Simulation summary

With r2SCAN-D4//ωB97X-D3(BJ), we obtain for the removal of one chlorine atom from an isolated SnCl4 molecule to leave SnCl3 (remark: not checked against measurements) a D_0 of 3.46 eV.
With PBE0-D3(BJ)//ωB97X-D3(BJ), we obtain for the removal of one chlorine atom from an isolated ZrCl4(AsH3) molecule to leave ZrCl3(AsH3) (remark: not checked against measurements) a D_0 of 4.69 eV.